Computed values

PBEsol0 gives In₂Ga₃BAs₆ (space group Pm) (remark: doubtful: it includes the strain energy of another functional's geometry) an enthalpy of mixing ΔH_mix from the Pm end members In₅BAs₆ and Ga₅BAs₆ of 15.84 meV atom⁻¹.